| Crystal | Symmetry | Theory | Remark | Energy of formation [eV per atom] |
|---|---|---|---|---|
| ordered In0.5Al0.5N | P3m1 | PET-OMat-S (machine-learned potential) | - | -0.59 |
| In6P5As | C222 | LDA | doubtful: it includes the strain energy of another functional's geometry | -0.21 |
| Mn3Cu3AsP2 | P-62m | PBE | not the ground state | -0.07 |
| W2MoS9 | Cmmm | LAK | doubtful: it includes the strain energy of another functional's geometry | -0.06 |